Within r²SCAN, Ti6WSn (Amm2, #38) is found to have a modulus of rigidity of 47.7 GPa, a Young's modulus E of 127 GPa, a Poisson ratio of 0.33, a mass density of 7.07 g cm⁻³, a modulus of hydrostatic compression of 127 GPa and a universal anisotropy factor A_U of 1.3. Within r2SCAN+rVV10, C13H15NO3 (P-1, #2) is found to have a stiffness coefficient c24 of 0.0 GPa, a stiffness coefficient c25 of 0.2 GPa, a stiffness coefficient c26 of 2.2 GPa, a stiffness coefficient c34 of 3.8 GPa, a stiffness coefficient c35 of -5.8 GPa and a stiffness coefficient c36 of 0.7 GPa. double perovskite Ca2InNbO6 was studied in HSE, where its calculated smallest valence-to-conduction band separation at the same k-point equals 5.28 eV and its calculated band gap in the presence of spin-orbit coupling equals 5.08 eV. Within r2SCAN+U, YCrTiO5 (Pbam, #55) is found to have an effective mass of electrons of 2.60 m_0.